Formula  Symmetry  Case  Method  Adsorption energy of whole N2 in RPBE [eV]
La₂NiCu₂ (010)  Cmcm  -  RPBE  -0.60
Mn₂Fe₇Si₃ (010)  Cmcm  -  RPBE  -0.36
YTh₂GeSi₄ (010)  Amm2  -  RPBE  -0.27
LiSm2Ni2  P4/mbm  (110) surface  RPBE  -0.98